Simulation summary

Q: What does hybrid DFT (HSE06) give for a silicon substitutional on gallium in Ca3GaO (space group Pm-3m) (1 in 7)?
A: The electronic DOS in a window of about ±0.4 eV centered on the Fermi energy is 0.387 states/eV per atom.

Task: estimate the r2SCAN+D3(BJ)-ATM result for a neutral vanadium-site vacancy in VO (vanadium monoxide) (space group P4/nmm) (32-atom cell) (remark: doubtful: the cells may be in different spin or electronic states, so their differences needn't come from the stated change).
Answer: electronic DOS in a window of about ±0.4 eV centered on the Fermi energy 0.265 states/eV per atom

Q: What does SOGGA give for a neutral copper-site vacancy in Ni3Cu (space group Cmmm) (32-atom cell)?
A: The electronic DOS in a window of about ±0.4 eV centered on the Fermi energy is 1.542 states/eV per atom, the spin polarization near the Fermi level is -46.47 %, the total magnetic moment per cell is 11.81 μB and the largest single-site spin moment (m_max) is 0.581 μB.

Q: What does r2SCAN+rVV10 give for Ga substituting for Zn (site 1 of 5) in CuZn15 (space group P-6m2) (1 in 45) (remark: doubtful)?
A: The electronic DOS in a window of about ±0.4 eV centered on the Fermi energy is 0.174 states/eV per atom.